Co3PdNi6 in P21/m by r²SCAN → lowest ω_opt(Γ) (< 0 if imaginary) 108.8 cm-1
Sc5AsSe4 in Immm by PBEsol → lowest ω_opt(Γ) (< 0 if imaginary) 70.65 cm-1
VTa₂O₆ in C2/m by PBEsol → lowest ω_opt(Γ) (< 0 if imaginary) 102.4 cm-1
Mo2GaB in P63/mmc by PET-MAD-S 1.6 (machine-learned potential) → lowest ω_opt(Γ) (< 0 if imaginary) 91.29 cm-1